ClH<sub>4</sub>N (space group P6<sub>3</sub>mc) by r2SCAN+rVV10 → volume 16.5 Å³/atom
CaMg<sub>2</sub>O<sub>12</sub>S<sub>3</sub> (space group P6<sub>3</sub>/m) by r2SCAN → electron effective mass 0.71 m_e